| Compound | System | Method | Result |
|---|---|---|---|
| gaseous Te(SH)⁻ | singlet, anion of: (sulfanyl)tellurium | ωB97X-D3(BJ) | stockholder (Hirshfeld) charge on Te -0.69 e; Hirshfeld charge on the SH ligand -0.31 e |
| gaseous TeH(tBu)⁻ | doublet, in loosely held pieces, anion of: (tert-butyl)hydridotellurium | ωB97X-D3(BJ) | stockholder (Hirshfeld) charge on Te -0.77 e; net Hirshfeld spin population at the Te site 0.01 |
| gaseous TeCl | name: tellurium monochloride | ωB97X-D3(BJ) | stockholder (Hirshfeld) charge on Te 0.13 e; stockholder (Hirshfeld) charge on Cl -0.13 e; net Hirshfeld spin population at the Te site 0.90; net Hirshfeld spin population at the Cl site 0.10 |
| gaseous TeCl(OMe)⁺ | doublet, cation of: chloro(methoxo)tellurium | ωB97X-D3(BJ) | stockholder (Hirshfeld) charge on Te 0.85 e; stockholder (Hirshfeld) charge on Cl 0.07 e; methoxy group Hirshfeld charge q(OMe) 0.08 e; net Hirshfeld spin population at the Te site 0.70; net Hirshfeld spin population at the Cl site 0.10; sum of Hirshfeld atomic spin populations over the methoxo ligand 0.19 |
| gaseous Te(NH2) | name: amidotellurium | ωB97X-D3(BJ) | stockholder (Hirshfeld) charge on Te 0.02 e; net Hirshfeld charge on the amido (NH2) group -0.02 e; net Hirshfeld spin population at the Te site 0.80; Hirshfeld spin density on the amido ligand 0.20 |
| gaseous TeCl(NCO) | name: chloro(isocyanato)tellurium | ωB97X-D3(BJ) | stockholder (Hirshfeld) charge on Te 0.35 e; stockholder (Hirshfeld) charge on Cl -0.13 e; Hirshfeld charge on the isocyanato ligand -0.22 e |
| gaseous TeO(OH) | name: hydroxooxotellurium | ωB97X-D3(BJ) | stockholder (Hirshfeld) charge on Te 0.54 e; Hirshfeld charge of the lone O atom attached to the central Te atom -0.40 e; Hirshfeld charge on the OH ligand -0.14 e; net Hirshfeld spin population at the Te site 0.61; Hirshfeld spin on the terminal O bound directly to the central Te 0.33; spin population (Hirshfeld) of the hydroxido ligand 0.07 |
| gaseous Te(SiH3)Cl⁻ | doublet, anion of: chloro(silyl)tellurium | ωB97X-D3(BJ) | stockholder (Hirshfeld) charge on Te -0.29 e; silyl Hirshfeld charge -0.20 e; stockholder (Hirshfeld) charge on Cl -0.52 e; net Hirshfeld spin population at the Te site 0.71; Hirshfeld-partitioned spin population of the silyl substituent 0.04; net Hirshfeld spin population at the Cl site 0.25 |
| gaseous Te(vinyl)Cl⁺ | doublet, cation of: chloro(vinyl)tellurium | ωB97X-D3(BJ) | stockholder (Hirshfeld) charge on Te 0.73 e; total Hirshfeld charge on the vinyl (C2H3) moiety 0.21 e; stockholder (Hirshfeld) charge on Cl 0.06 e; net Hirshfeld spin population at the Te site 0.70; Hirshfeld spin on the vinyl (C2H3) fragment 0.20; net Hirshfeld spin population at the Cl site 0.10 |